Calculated properties

## GaIn7AsSb7 in P1, neutral vacancy on the indium sublattice (site 1 of 7), 48-atom supercell
AM05 results
remark: doubtful
net spin magnetization integrated over the cell: 0.161 Bohr magnetons
maximum site-projected spin moment: 0.023 Bohr magnetons

## ZnLiKO2 in C2/m, substitutional bismuth impurity at the zinc site, 1 of 6 replaced
PBEsol results
net spin magnetization integrated over the cell: 1 Bohr magnetons
maximum site-projected spin moment: 0.146 Bohr magnetons

## ZnCo3Sc4 in P4/mmm, substitutional cadmium impurity at the zinc site, 1 of 4 replaced
r²SCAN+rVV10 results
remark: doubtful
net spin magnetization integrated over the cell: 3.53 Bohr magnetons

## Ca2LaNbO6 in Pc, Hf substituting for Nb, 1 in 4
r²SCAN results
net spin magnetization integrated over the cell: 1 Bohr magnetons
maximum site-projected spin moment: 0.153 Bohr magnetons